DFT results

| Formula | Case | Theory | Remark | Result |
|---|---|---|---|---|
| (101)-oriented α-cristobalite SiO2 with a single-silanol surface concentration of 4.9 × 10¹⁴ cm⁻² | O atom (in C9H24HfN3O3; bonded to O and C; accepting 2 H bonds from O) of the adsorbed product of the step O-Hf(NEtMe)3* + O3 → O-Hf(NEtMe)2(NMeCHMe-OOOH)* (earlier: Hf(NEtMe)4 binds at O-H and loses NEtMe as HNEtMe), at a coverage of 0.61/nm² | PBEsol ΔSCF on r²SCAN+rVV10 geometries | its lab check passed, but had no case like this; the product may have lower forms; less sure, as electrons probably drifted into a level that the hole pulls down | O 1s BE (vs. E_vac of the adsorbate-free surface, one-point calibration to experiment) 538.40 eV; EB(O 1s) − EB(substrate O 1s) 0.46 eV |
| hydroxylated monoclinic HfO2 (-111) facet with 2.3 terminal OH and 2.3 μ-OH groups per nm² | O atom (in C3H9HfO3; bonded to C and Hf) of the adsorbed product of the step O-H* + Hf(OMe)4 → O-Hf(OMe)3* + MeOH, at a coverage of 0.76/nm² | r²SCAN ΔSCF on r²SCAN+rVV10 geometries | its lab check passed, but had no case like this; the product may have lower forms | O 1s BE (vs. E_vac of the adsorbate-free surface, one-point calibration to experiment) 536.80 eV; EB(O 1s) − EB(substrate O 1s) 1.59 eV; initial-state contribution to the O 1s core-level shift relative to the substrate peak 0.53 eV; O 1s final-state shift vs. the substrate line 1.06 eV |
| α-Al2O3 (0001) (hydroxylated, bridging OH: 15.3 nm⁻²) | surface O atom (bonded to H and 2 Al, and to Al of the adsorbate; donating 2 H bonds to O; 0.1 Å above the adsorbate-free surface's top heavy atom) beside the adsorbed product of the step O-AlMe2* + O3 → O-AlMe(OOOMe)* (earlier: AlMe3 monomer binds at O-H and loses Me as CH4), at a coverage of 0.73/nm² | HSE06 ΔSCF on r²SCAN+rVV10 geometries | its lab check passed, but had no case like this; the product may have lower forms | O 1s BE (vs. E_vac of the adsorbate-free surface, one-point calibration to experiment) 536.19 eV; EB(O 1s) − EB(substrate O 1s) 2.04 eV |